First-principles data

* gaseous Te(SiH3)⁺, triplet, cation of: (silyl)tellurium: B2GP-PLYP-D3(BJ)//ωB97X-D3(BJ) (remark: the singlet is spin-contaminated, so the true gap is probably about twice this) electronic energy of the singlet relative to the triplet 0.38 eV
* gaseous PtOCl⁺, triplet, cation of: chlorooxoplatinum: B2GP-PLYP-D3(BJ)//ωB97X-D3(BJ) (remark: the singlet is spin-contaminated, so the true gap is probably about twice this) electronic energy of the singlet relative to the triplet 0.43 eV
* gaseous CrOCl3⁻, triplet, anion of: trichlorooxochromium: PBE0-D3(BJ)//ωB97X-D3(BJ) (remark: the singlet is spin-contaminated, so the true gap is probably about twice this) electronic energy of the singlet relative to the triplet 0.46 eV
* gaseous TiCl3⁻, triplet, anion of: titanium trichloride: r2SCAN-D4//ωB97X-D3(BJ) (remark: the singlet is spin-contaminated, so the true gap is probably about twice this) electronic energy of the singlet relative to the triplet 0.25 eV
* gaseous WO, name: tungsten monoxide: B2GP-PLYP-D3(BJ)//ωB97X-D3(BJ) (remark: the singlet is spin-contaminated, so the true gap is probably about twice this; a ground state's spin is unsure) electronic energy of the singlet relative to the triplet 0.27 eV
* gaseous TeI⁺, triplet, cation of: tellurium monoiodide: r2SCAN-D4//ωB97X-D3(BJ) (remark: the singlet is spin-contaminated, so the true gap is probably about twice this) electronic energy of the singlet relative to the triplet 0.25 eV
* gaseous CrO2, name: chromium dioxide: r2SCAN-D4//ωB97X-D3(BJ) (remark: the singlet is spin-contaminated, so the true gap is probably about twice this) electronic energy of the singlet relative to the triplet 0.21 eV
* gaseous TaCl2⁺, triplet, cation of: tantalum dichloride: ωB97M-V//ωB97X-D3(BJ) (remark: the singlet is spin-contaminated, so the true gap is probably about twice this) electronic energy of the singlet relative to the triplet 0.14 eV
* gaseous Ru(acac)(cod)⁺, triplet, cation of: (acetylacetonato)(1,5-cyclooctadiene)ruthenium: PBE0-D3(BJ)//ωB97X-D3(BJ) electronic energy of the singlet relative to the triplet 0.41 eV
* gaseous W(NtBu), name: (tert-butylimido)tungsten: B2GP-PLYP-D3(BJ)//ωB97X-D3(BJ) (remark: the singlet is spin-contaminated, so the true gap is probably about twice this; spin-contaminated) electronic energy of the singlet relative to the triplet 0.20 eV
* gaseous Mo(CO)(PMe3), name: carbonyl(trimethylphosphine)molybdenum: B2GP-PLYP-D3(BJ)//ωB97X-D3(BJ) (remark: the singlet is spin-contaminated, so the true gap is probably about twice this; spin-contaminated) electronic energy of the singlet relative to the triplet 0.12 eV
* gaseous TaHF⁺, triplet, cation of: fluorohydridotantalum: r2SCAN-D4//ωB97X-D3(BJ) (remark: the singlet is spin-contaminated, so the true gap is probably about twice this) electronic energy of the singlet relative to the triplet 0.22 eV
* gaseous WHF2⁻, triplet, anion of: difluorohydridotungsten: ωB97M-V//ωB97X-D3(BJ) (remark: the singlet is spin-contaminated, so the true gap may differ much; a ground state's spin is unsure) electronic energy of the singlet relative to the triplet 0.09 eV
* gaseous ScCp, name: (cyclopentadienyl)scandium: B2GP-PLYP-D3(BJ)//ωB97X-D3(BJ) (remark: the singlet is spin-contaminated, so the true gap is probably about twice this) electronic energy of the singlet relative to the triplet 0.14 eV
* gaseous RhOCl, name: chlorooxorhodium: PBE0-D3(BJ)//ωB97X-D3(BJ) (remark: the singlet is spin-contaminated, so the true gap is probably about twice this) electronic energy of the singlet relative to the triplet 0.23 eV
* gaseous CuF(NH2)⁺, triplet, cation of: amidofluorocopper: ωB97M-V//ωB97X-D3(BJ) (remark: the singlet is spin-contaminated, so the true gap is probably about twice this; a ground state's spin is unsure) electronic energy of the singlet relative to the triplet 0.03 eV
* gaseous CoCl(CO)3, name: tricarbonylchlorocobalt: B2GP-PLYP-D3(BJ)//ωB97X-D3(BJ) (remark: a ground state's spin is unsure) electronic energy of the singlet relative to the triplet -0.07 eV
* gaseous TiCl2(OtBu)⁻, triplet, anion of: (tert-butoxo)dichlorotitanium: ωB97M-V//ωB97X-D3(BJ) (remark: the singlet is spin-contaminated, so the true gap may differ much) electronic energy of the singlet relative to the triplet 0.20 eV
* gaseous IrF2(OH), name: difluoro(hydroxo)iridium: r2SCAN-D4//ωB97X-D3(BJ) electronic energy of the singlet relative to the triplet 0.24 eV
* gaseous IrI2⁻, triplet, anion of: iridium diiodide: PBE0-D3(BJ)//ωB97X-D3(BJ) (remark: the singlet is spin-contaminated, so the true gap is probably about twice this) electronic energy of the singlet relative to the triplet 0.38 eV
* gaseous MoF4(OH)⁻, triplet, anion of: tetrafluoro(hydroxo)molybdenum: r2SCAN-D4//ωB97X-D3(BJ) (remark: the singlet is spin-contaminated, so the true gap is probably about twice this) electronic energy of the singlet relative to the triplet 0.43 eV
* gaseous MoMe(CO)2⁻, triplet, anion of: dicarbonyl(methyl)molybdenum: B2GP-PLYP-D3(BJ)//ωB97X-D3(BJ) (remark: a ground state's spin is unsure) electronic energy of the singlet relative to the triplet -0.19 eV
* gaseous SeCl⁺, triplet, cation of: selenium monochloride: r2SCAN-D4//ωB97X-D3(BJ) (remark: the singlet is spin-contaminated, so the true gap is probably about twice this) electronic energy of the singlet relative to the triplet 0.31 eV
* gaseous MoCl3(OiPr), name: trichloro(isopropoxo)molybdenum: ωB97M-V//ωB97X-D3(BJ) (remark: the singlet is spin-contaminated, so the true gap is probably about twice this) electronic energy of the singlet relative to the triplet 0.32 eV
* gaseous BH(AsH3), name: (arsine)hydridoboron: ωB97M-V//ωB97X-D3(BJ) (remark: a ground state's spin is unsure; a species has a lower, rearranged form; the neutral has a lower form) electronic energy of the singlet relative to the triplet -0.08 eV
* gaseous Zr(OEt)⁻, triplet, anion of: ethoxozirconium: PBE0-D3(BJ)//ωB97X-D3(BJ) (remark: the singlet is spin-contaminated, so the true gap is probably about twice this) electronic energy of the singlet relative to the triplet 0.26 eV
* gaseous TiEtCl, name: chloro(ethyl)titanium: B2GP-PLYP-D3(BJ)//ωB97X-D3(BJ) (remark: the singlet is spin-contaminated, so the true gap is probably about twice this) electronic energy of the singlet relative to the triplet 0.40 eV
* gaseous Ni(iPr-amd)⁺, triplet, cation of: (N,N'-diisopropylacetamidinato)nickel: PBE0-D3(BJ)//ωB97X-D3(BJ) (remark: the singlet is spin-contaminated, so the true gap is probably about twice this) electronic energy of the singlet relative to the triplet 0.34 eV
* gaseous SiCl(NH3)⁻, triplet, in loosely held pieces, anion of: amminechlorosilicon: ωB97M-V//ωB97X-D3(BJ) (remark: the singlet is spin-contaminated, so the true gap is probably about twice this) electronic energy of the singlet relative to the triplet 0.28 eV
* gaseous Ta(OMe), name: methoxotantalum: r2SCAN-D4//ωB97X-D3(BJ) (remark: the singlet is spin-contaminated, so the true gap is probably about twice this) electronic energy of the singlet relative to the triplet 0.07 eV
* gaseous MoOCl(OMe), name: chloro(methoxo)oxomolybdenum: PBE0-D3(BJ)//ωB97X-D3(BJ) (remark: the singlet is spin-contaminated, so the true gap may differ much) electronic energy of the singlet relative to the triplet 0.24 eV
* gaseous PdO, name: palladium monoxide: PBE0-D3(BJ)//ωB97X-D3(BJ) (remark: the singlet is spin-contaminated, so the true gap is probably about twice this) electronic energy of the singlet relative to the triplet 0.17 eV